Calculated properties

Ca on Ga's site next to Sn on Ga's site in wurtzite GaN [P63mc] (charge +1, spin 1/2, about C1 symmetry, nucleus: Ga with 4 N at 1.93 to 1.95 Å, 4.65 Å from the atom with the most spin) was studied in DD-PBE0 on HSE06 geometries (remark: the sign means little, as η is near 1), where its e²qQ/h for ⁶⁹Ga equals 4.83 MHz. Within r2SCAN on HSE06 geometries, a pair made of a Ge atom occupying a Ga lattice site and a Fe atom occupying a Ga lattice site in β-gallium oxide (charge 0, spin 2, on the Ga site with 4 O at a mean 1.84 Å and the Ga site with 6 O at a mean 2.00 Å, about C1 symmetry, nucleus: Ga with 4 O at 1.81 to 1.86 Å, 3.36 Å from the atom with the most spin) is found to have an e²qQ/h for ⁶⁹Ga of 17.8 MHz and a Voronoi spin population of the atom of 0.006 electrons.